r²SCAN gives diuranium pentoxide (U2O5) (space group Pbam, orthorhombic) a volume expansion upon Li insertion of 2.3 %, a V_avg for Li intercalation of 2.05 V, a mean lithium binding energy at interstitial sites of 2.05 eV, a moles of Li atoms taken up per mole of host formula units of 0.5 and a decomposition energy after filling with lithium (negative if stable) of 50 meV atom⁻¹.
r²SCAN+U predicts that SrV2O5 (space group Pmmn) has a volume expansion upon Li insertion of -3.9 %, a V_avg for Li intercalation of 1.38 V, a decomposition energy after filling with lithium (negative if stable) of 69 meV atom⁻¹, a moles of Li atoms taken up per mole of host formula units of 2 and a mean lithium binding energy at interstitial sites of 1.38 eV.
r²SCAN+U gives copper metavanadate (CuV2O6) (space group P-1, triclinic) a volume expansion upon Li insertion of 6.3 %, a V_avg for Li intercalation of 3.09 V, a decomposition energy after filling with lithium (negative if stable) of 31 meV atom⁻¹, a moles of Li atoms taken up per mole of host formula units of 1 and a mean lithium binding energy at interstitial sites of 3.09 eV.
r²SCAN+U predicts that vanadium oxide (V7O13) (space group P-1, triclinic) has a volume expansion upon Li insertion of 1.6 %, a V_avg for Li intercalation of 2.22 V, a decomposition energy after filling with lithium (negative if stable) of 20 meV atom⁻¹, a moles of Li atoms taken up per mole of host formula units of 0.5 and a mean lithium binding energy at interstitial sites of 2.22 eV.
r²SCAN+U gives monoclinic vanadium sesquioxide a volume expansion upon Li insertion of 6.6 %, a V_avg for Li intercalation of 1.51 V, a decomposition energy after filling with lithium (negative if stable) of 33 meV atom⁻¹, a moles of Li atoms taken up per mole of host formula units of 1 and a mean lithium binding energy at interstitial sites of 1.51 eV.
r²SCAN+U predicts that zinc cobalt iron oxide (ZnCoFe4O8) (space group F-43m, cubic) has a volume expansion upon Li insertion of 2.0 %, a V_avg for Li intercalation of 1.81 V, a decomposition energy after filling with lithium (negative if stable) of 61 meV atom⁻¹ and a mean lithium binding energy at interstitial sites of 1.81 eV.